Crystal	Symmetry	Theory	Remark	net magnetization [μB per atom]
cubic ErYIr₂	#225	r²SCAN	4f moments left out; the magnetic order is undecided	0.0